First-principles data

We ran WC on ZrAg3 (Pm-3m) (on the lattice of VAg3) and found that its density of states within about 0.2 eV of the Fermi level is 1.421 states/eV per atom and its mean Fermi velocity is 2.609 10⁵ m/s. When tetragonal HfTi4MoSi4 (No. 83) (-1.2% uniaxial strain along [110]) is calculated with DFT (PBEsol), the density of states within about 0.2 eV of the Fermi level is 0.463 states/eV per atom, the energy relative to the unstrained cell is 2.055 meV/atom and the uniaxial stress, positive in tension is -3.408 GPa. When MgVH6 (R-3m) is calculated with DFT (r2SCAN), the density of states within about 0.2 eV of the Fermi level is 0.316 states/eV per atom, the spin polarisation near the Fermi level is 70.80 % and the largest spin moment on one atom is 1.335 μB. When tetragonal La2Ru4GeSb3 (No. 115) is calculated with DFT (r2SCAN) (remark: doubtful), the density of states within about 0.2 eV of the Fermi level is 0.706 states/eV per atom. We ran DFT (PBEsol) on monoclinic Ag3Al5 (No. 8) and found that its density of states within about 0.2 eV of the Fermi level is 0.258 states/eV per atom. When cubic LaC2 (No. 225) (on the lattice of LaN2) is calculated with LDA (VWN), the density of states within about 0.2 eV of the Fermi level is 0.890 states/eV per atom and the mean Fermi velocity is 5.064 10⁵ m/s. We ran optB86b-vdW on Ca2TaCo4Si3 (P-4m2) and found that its density of states within about 0.2 eV of the Fermi level is 0.713 states/eV per atom. We ran OFR2 on tetragonal SrCaPt4Sb4 (No. 99) and found that its density of states within about 0.2 eV of the Fermi level is 0.501 states/eV per atom. We ran optPBE-vdW on ScMnGe (P-62m) and found that its density of states within about 0.2 eV of the Fermi level is 0.546 states/eV per atom, its spin polarisation near the Fermi level is -28.51 % and its largest spin moment on one atom is 2.320 μB. We ran DFT (r2SCAN) on orthorhombic MoNb3CrN5 (No. 44) and found that its density of states within about 0.2 eV of the Fermi level is 0.392 states/eV per atom, its spin polarisation near the Fermi level is 15.05 % and its largest spin moment on one atom is 2.806 μB. We ran LAK on hexagonal Ti4AuAsO2 (No. 187) and found that its density of states within about 0.2 eV of the Fermi level is 0.448 states/eV per atom. We ran DFT (PBEsol) on tetragonal SrPt2PbGe (No. 129) and found that its density of states within about 0.2 eV of the Fermi level is 0.517 states/eV per atom. When cubic TiSi (No. 221) is calculated with r2SCAN+SOC, the density of states within about 0.2 eV of the Fermi level is 1.414 states/eV per atom. When WB2 (R-3m) is calculated with BEEF-vdW, the density of states within about 0.2 eV of the Fermi level is 0.136 states/eV per atom, the shear modulus (Hill average) is 247.1 GPa, the Young's modulus (Hill average) is 585.5 GPa, the elastic constant C11 is 562.5 GPa, the elastic constant C12 is 172.6 GPa and the elastic constant C13 is 113.2 GPa. We ran DFT (LDA) on hexagonal ZrTaGa4 (No. 191) and found that its density of states within about 0.2 eV of the Fermi level is 0.827 states/eV per atom. We ran r2SCAN+rVV10 on Pt3GeS4 (Pmm2) (on the lattice of Ni3GeS4) and found that its density of states within about 0.2 eV of the Fermi level is 0.417 states/eV per atom. When SrIr2P2 (I4/mmm) (+3% uniaxial strain along [110]) is calculated with optB86b-vdW, the density of states within about 0.2 eV of the Fermi level is 0.433 states/eV per atom, the energy relative to the unstrained cell is 12.31 meV/atom and the uniaxial stress, positive in tension is 7.049 GPa. We ran rMS-RPBEl on tetragonal TiRuAl5 (No. 123) (-3% biaxial strain in the (001) plane) and found that its density of states within about 0.2 eV of the Fermi level is 0.365 states/eV per atom, its energy relative to the unstrained cell is 20.29 meV/atom and its mean in-plane stress, positive in tension is -6.813 GPa. We ran DFT (LDA) on trigonal TiCo2As2 (No. 164) (+1.5% uniaxial strain along [1-100]) and found that its density of states within about 0.2 eV of the Fermi level is 0.849 states/eV per atom. When tetragonal Ba2PtO2F2 (No. 139) (-3.6% biaxial strain in the (110) plane) is calculated with DFT (r2SCAN), the density of states within about 0.2 eV of the Fermi level is 0.348 states/eV per atom and the mean in-plane stress, positive in tension is -5.742 GPa. When tetragonal Cu3AgIn5 (No. 119) is calculated with DFT (r2SCAN), the density of states within about 0.2 eV of the Fermi level is 0.306 states/eV per atom. We ran HISS on tetragonal Sr5Ag (No. 123) (+2% biaxial strain in the (100) plane) and found that its density of states within about 0.2 eV of the Fermi level is 1.005 states/eV per atom and its mean in-plane stress, positive in tension is 0.595 GPa. We ran HSE12s on α′-CoFe (+1.6% uniaxial strain along [001], other dimensions held) and found that its density of states within about 0.2 eV of the Fermi level is 0.118 states/eV per atom, its spin polarisation near the Fermi level is 95.61 % and its largest spin moment on one atom is 3.460 μB. As measured, unstrained CoFe (Pm-3m) has an ordered moment of 2.8 μB (for Fe, ordered alloy, approximate, neutron diffraction and magnetization). When tetragonal La3YIn4 (No. 123) (+4.5% uniaxial strain along [100], other dimensions held) is calculated with OFR2, the density of states within about 0.2 eV of the Fermi level is 0.600 states/eV per atom.